{"formula": "4H-SiC", "case": "Si-site Ga paired with C-site O, 4H phase, S = 1/2 center at the Si h site and C k site, net charge 0 e, local symmetry close to C1", "xc": "PBEsol on HSE06 geometries", "total spin-up minus spin-down population of the C atoms [electrons]": 0.24, "total spin-up minus spin-down population of the Ga atoms [electrons]": 0.04, "total spin-up minus spin-down population of the O atoms [electrons]": 0.09, "total spin-up minus spin-down population of the Si atoms [electrons]": 0.63}